{"compound": "Sr2UVS6", "space_group": "P-1", "method": "r²SCAN", "occupied S 3p band centre relative to the VBM [eV]": -2.64}
{"compound": "Sc3NbSn2C2", "space_group": "P3m1", "method": "r²SCAN", "E_form [eV per atom]": -0.72}